Within MVS, a Cd_Lu center in LiLuC2O6 in R-3, #148 (1 in 4) is found to have a net spin moment of the cell of 0.997 μB and a largest spin moment on one atom of 0.073 μB.

Within r²SCAN, a Cu_i^{0} center in MnSb4Se7 in C2/m, #12 (36-atom cell) (remark: not the ground state; doubtful: the moment doesn't fit the electron count, so bands are partly filled on this k-mesh) is found to have a net spin moment of the cell of 14.25 μB and a largest spin moment on one atom of 4.499 μB.

Within r²SCAN, a Sr_i^{0} center in Sr2LaNbN4 in Pmn2_1, #31 (32-atom cell) (remark: doubtful: the moment doesn't fit the electron count, so bands are partly filled on this k-mesh) is found to have a net spin moment of the cell of 1.891 μB and a largest spin moment on one atom of 0.052 μB.

A Cr_Cd center in cadmium cyanamide (CdCN2) in R-3m, #166 (1 in 8) was studied in BEEF-vdW, where its net spin moment of the cell equals 4.002 μB and its largest spin moment on one atom equals 3.608 μB.